First-principles data

Task: estimate the mBEEF result for the Ti-Ru-Ir-In compound TiRuIrIn (F-43m).
Answer: D(E) averaged from about 0.2 eV below to about 0.2 eV above EF 0.127 states/eV per atom

Q: What does DFT-HSE06 give for the Mo-Au-Al compound MoAuAl (I4mm)?
A: The D(E) averaged from about 0.2 eV below to about 0.2 eV above EF is 0.375 states/eV per atom and the Fermi velocity averaged over the Fermi surface is 5.020 10⁵ m/s.